AgGaSeS (space group I212121) by r2SCAN meta-GGA → largest Pockels coefficient 3.70 pm/V, largest n3r 67.7 pm/V, largest n3r over the permittivity along the field 6.82 pm/V
ZnMnGeO4 (space group Pnma) by r2SCAN+U → energy above hull 23 meV/atom, density 5.19 g/cm³
ScFe6Sn4Ge2 (space group P6/mmm) by GGA-PBEsol → current weighted mean free path at 300 K 1.9 nm, size of the currents spin polarisation 0.0 %
GaAl2VO6 (space group R3), at 600 K by r2SCAN+U → median free path (heat carriers) 18 nm, median speed (heat carriers) 4.8 km/s, median lifetime (heat carriers) 3.3 ps